{"compound": "O2 on the bare (101) surface of anatase TiO2", "system": "coverage 0.86 per nm², intact", "method": "rev-vdW-DF2//r2SCAN+rVV10", "remark": "not checked against measurements", "E_slab+ads − E_slab − E_ads,free [eV]": -0.17}
{"compound": "interstitially incorporated Be in amorphous Ta36Si14N50", "system": "relaxed from the largest voids, mean over sites", "method": "RPBE on r2SCAN geometries", "remark": "not checked against measurements; a learned potential made the glass; the glass settled further at some sites", "insertion energy relative to bulk Be [eV]": -0.37}
{"compound": "polycrystalline CsCl-type RhAl interconnect line with no liner", "system": "trench twice as deep as wide, 295 K, diffuse walls, grains as long as the conductor is wide", "method": "r2SCAN + a Boltzmann-Landauer line model", "remark": "not checked against measurements; some of the line model's inputs missed their lab checks; the comparison may favor copper; the grain boundaries' resistance may not be converged", "ratio of its resistance to that of a Cu line with a 1 nm liner at 10 nm trench width": 4.72, "ratio of its resistance to that of a Cu line with a 1 nm liner at 20 nm trench width": 5.37, "ratio of its resistance to that of a Cu line with a 1 nm liner at 50 nm trench width": 4.92}
{"compound": "the gas-phase addition MoO2Cl2 + CH4 → Mo(CH3O)(OH)Cl2", "method": "PW6B95-D3(BJ) on a saddle from the learned potential OrbMol-v2", "remark": "not checked against measurements; DFT didn't confirm this saddle", "electronic energy change from the separated reactants to the transition structure on the singlet potential energy surface [kJ/mol]": 316.4}
{"compound": "ligand loss on Ru(10-11) (Ru(acac)3* → Ru(acac)2* + acac*)", "system": "acac: acetylacetonate", "method": "rev-vdW-DF2", "remark": "this method missed its lab check; close to its periodic image, so may depend on the cell's size", "barrier height from the adsorbed reactant to the transition state [eV]": 0.50}
{"compound": "low-density amorphous structure of InGaZnO4 at 5.24 grams per cubic centimetre", "system": "Zn atom (bonded to 4 O at 1.85 to 2.15 Å), defect-free, quenched sample 4", "method": "HSE06 on r2SCAN geometries", "remark": "such values missed their lab check; a learned potential made the glass", "C_Q(⁶⁷Zn) [MHz]": -35.3}
{"compound": "gaseous Zn(OEt)", "system": "name: ethoxozinc", "method": "ωB97M-V//ωB97X-D3(BJ)", "remark": "not checked against measurements", "VIE [eV]": 8.33, "VEA [eV]": 1.46, "adiabatic electron affinity [eV]": 1.72, "vertical photodetachment energy of the anion [eV]": 1.94}
{"compound": "a free-standing (011) film of 8 cation layers cut from monoclinic (P21/c) ZrO2", "system": "with 3 NH3 taken up on each face per 38 Å² cell", "method": "r2SCAN+rVV10", "remark": "not checked against measurements", "interlayer separation Δz between cation planes 1 and 2 (plane 1 at the surface, two-face average) [Å]": 1.507, "interlayer separation Δz between cation planes 2 and 3 (plane 1 at the surface, two-face average) [Å]": 2.158, "interlayer separation Δz between cation planes 3 and 4 (plane 1 at the surface, two-face average) [Å]": 1.554, "interlayer separation Δz between cation planes 4 and 5 (plane 1 at the surface, two-face average) [Å]": 2.156}
{"compound": "gas-phase DI process e⁻ + YCl2(SH) → 2e⁻ + YCl2⁺ + SH", "method": "PBE0-D3(BJ)//ωB97X-D3(BJ)", "remark": "not checked against measurements", "thermochemical onset at 0 K [eV]": 10.55}
{"compound": "SiO2 (amorphous, ordinary density, from bond switching)", "system": "reaction Si-O + NH3 → Si-NH2 + H-O of one molecule with one Si-O bond, at one 1.62 Å bond picked as typical, with the attacked Si bonded to 4 O, and the leaving O to 2 Si at an angle of 157° to the bond", "method": "PBE0-D3(BJ) on r2SCAN+rVV10 geometries", "remark": "the glass is a bond-switching model", "calculated zone-center band gap of the bare supercell before adding the molecule [eV]": 8.31, "calculated reactant-state energy gap of the cell at the Gamma point (molecule alongside) [eV]": 6.76, "calculated electronic gap of the cell at k = 0 in the transition state (TS) [eV]": 7.00, "calculated supercell band gap at Γ in the product state [eV]": 6.80}
{"compound": "non-crystalline In–Ga–Zn oxide with [In]:[Ga]:[Zn] = 1:4:1", "system": "O atom (bonded to 3 Ga; 3.27 Å from the defect) at an O vacancy (charge 0; the missing O was bonded to 3 Ga; nearest metals Ga at 1.6 Å, Ga at 1.7 Å, Ga at 2.4 Å, Ga at 2.8 Å and Ga at 3.2 Å)", "method": "LAK on r2SCAN geometries", "remark": "such values missed their lab check; a learned potential made the glass", "C_Q (e²qQ/h) of ¹⁷O [MHz]": 5.61}
{"compound": "the gas-phase dissociative ionization e⁻ + GaCl3(NH3) → GaCl2(NH3)⁺ + Cl + 2 e⁻", "method": "r2SCAN-D4//ωB97X-D3(BJ)", "remark": "not checked against measurements", "thermochemical onset at 0 K [eV]": 11.17}
{"compound": "bare Cu(111)", "system": "ethanethiol adsorbed, 0.88 nm² cell", "method": "r2SCAN+rVV10", "dipole moment change per cell upon adsorption (positive end outward = positive) [e Å]": 0.53, "ΔΦ_ads [eV]": -1.07, "ZPE correction to E_ads [eV]": 0.02, "harmonic adsorption entropy at 250 °C and 1 bar [J/(mol K)]": -154}
{"compound": "gas-phase dissociative ionization e⁻ + ZrCl4(NMe3) → ZrCl3(NMe3)⁺ + Cl + 2 e⁻", "method": "ωB97M-V//ωB97X-D3(BJ)", "remark": "not checked against measurements", "thermochemical onset at 0 K [eV]": 10.49}
{"compound": "beta-LuAlB4", "system": "r2SCAN structure, axes c < a < b", "method": "DFT-PBEsol", "G/A (ballistic) across (111) [×10¹⁵ S/m²]": 0.443}
{"compound": "O-site N in amorphous Ga-Zn mixed oxide ([Ga]:[Zn] = 1:5)", "system": "Fermi level at the conduction band minimum, against ½N2 and ½O2", "method": "DFT-HSE06", "remark": "a learned potential made the glass; not checked against measurements, and a related check on crystals missed", "σ of the defect formation energy E^f over all sampled sites for q = +1 [eV]": 0.59, "σ of the defect formation energy E^f over all sampled sites for q = -1 [eV]": 0.29}
{"compound": "Ta2N", "space_group": "No. 162", "system": "vacancy-mediated Ni diffusion, on Ta's site, paired with a vacancy of Ta", "method": "optB86b-vdW on r2SCAN geometries", "remark": "not checked against measurements; activation energies built on it missed their lab check", "Em in the (001) plane [eV]": 3.12, "upper limit on the migration energy for diffusion in all three dimensions [eV]": 3.22}
{"compound": "Ag_6 on TiN(111) with the next N plane completely substituted by NH groups", "system": "lowest heaped or upright form", "method": "r2SCAN+rVV10", "remark": "an idealized termination", "minimum Ag–Ag distance within the cluster [Å]": 2.66, "d_min(H_surf) [Å]": 2.31, "net Bader charge of the cluster [e]": 0.02, "net Hirshfeld spin moment of the cluster [Bohr magnetons]": 0.0, "cluster–substrate binding energy excluding the relaxation of the detached cluster (positive = bound) [eV]": 1.89}
{"compound": "bare Pnma-NiSi(010) (shortest cell edge along b)", "system": "surface Ni atom (bonded to 4 Si, and to Cl of the adsorbate; 0.2 Å above the adsorbate-free surface's top heavy atom) beside reacted AlMe2Cl (split into CH3AlCl (on Ni and Si) and CH3 (on Si)), coverage 0.89 per nm²", "method": "r2SCAN on r2SCAN+rVV10 geometries", "remark": "the thin slab distorts; the surface is metastable, as it has a lower form; other products may be lower", "initial-state Bader charge of Ni (no core hole) [e]": -0.30, "Bader charge of Ni with the core hole (hole charge included) [e]": 0.06}
{"compound": "O2 adsorbate on the Si termination of HfSi(210) (axis convention b < c < a)", "method": "optB88-vdW//rev-vdW-DF2", "remark": "the same calculation in rev-vdW-DF2 missed its lab check; some starts fell apart, so it may be short-lived", "chemisorption or physisorption energy (negative if bound) [eV]": -2.97, "formation energy relative to H2O(g) and H2(g) [eV]": 1.80}
{"compound": "gaseous Al(SiH3)", "system": "name: (silyl)aluminium", "method": "r2SCAN-D4//ωB97X-D3(BJ)", "remark": "not checked against measurements", "VIE [eV]": 7.43, "AIE [eV]": 7.23, "VEA [eV]": 0.84, "adiabatic electron affinity [eV]": 0.94, "vertical photodetachment energy of the anion [eV]": 0.96}
{"compound": "dissociative electron attachment to gas-phase TaO2H yielding O⁻ and Ta(O)H", "method": "PBE0-D3(BJ)//ωB97X-D3(BJ)", "remark": "not checked against measurements; a ground state's spin is unsure", "thermochemical onset at 0 K [eV]": 5.66}
{"compound": "H-capped silicon (100)-(2×1) surface, one H on each atom of the dimers", "system": "Ge2H6 adsorbed, 1.18 nm² cell, gas at 10 Pa", "method": "transition-state theory on ωB97M-V//r2SCAN+rVV10", "remark": "not checked against measurements", "log10(equilibrium coverage) of the molecularly adsorbed species at 250 °C, as a fraction of sites and with reactions neglected": -7.8}
{"compound": "gas-phase dissociative electron attachment e⁻ + GaMe2(OH) → GaMe2⁻ + OH", "method": "r2SCAN-D4//ωB97X-D3(BJ)", "remark": "not checked against measurements", "thermochemical onset at 0 K [eV]": 3.65}